DFT results

Q: What does PBEsol on r²SCAN+rVV10 geometries give for a free-standing (110) slab of monoclinic (P21/c) ZrO<sub>2</sub> with 8 cation layers (with 3 × (O added as a peroxide) on each face per 39 Å² cell) (remark: not checked against measurements)?
A: The surface formation energy (mean of both faces, relative to the crystal and free O2 at 0 K) is 1.84 J/m2, the total energy referenced to the bulk monoclinic (P21/c) crystal and isolated O<sub>2</sub> molecules at T = 0 K is 554.5 meV per cation, the ΔE<sub>rxn</sub> for bare film + O<sub>2</sub> → surface peroxide, per O added (negative if exothermic) is 0.378 eV and the absolute electrostatic potential energy difference between the vacuum regions on either side of the slab is 0.00 eV.